First-principles data

elementary step CH$_{3}$CH$_{2}$I* → C$_{2}$H$_{5}$* + I* on EtCp-covered Ir(111) (1.9 EtCp nm⁻²), 1.61 nm² cell by optB88-vdW//rev-vdW-DF2 (remark: the same calculation in rev-vdW-DF2 missed its lab check on clean surfaces' barriers; any barrier to entering the layer is left out; further bonds break past the saddle) → saddle-point energy with respect to the gaseous reactant -0.59 eV
reaction Rh(EtCp)(chd)* → Rh(chd)* + (EtCp)* on Rh(211) precovered with 1.1 (EtCp) per nm², 1.78 nm² cell, chd: 1,3-cyclohexadiene by rev-vdW-DF2 (remark: this method missed its lab check on clean surfaces' barriers; DFT didn't follow the whole path) → saddle-point energy with respect to the gaseous reactant -3.13 eV
the reaction N2H4* → NH2NH* + H* on Ru(0001) precovered with 5.9 CH3 per nm², 1.02 nm² cell by r²SCAN+rVV10//rev-vdW-DF2 (remark: the same calculation in rev-vdW-DF2 missed its lab check on clean surfaces' barriers; any barrier to entering the layer is left out) → saddle-point energy with respect to the gaseous reactant -0.56 eV
the reaction CH3OH* → CH3O* + H* on Mo(110) precovered with 8.0 O per nm², 1.12 nm² cell by rev-vdW-DF2 (remark: this method missed its lab check on clean surfaces' barriers; any barrier to entering the layer is left out) → saddle-point energy with respect to the gaseous reactant -0.29 eV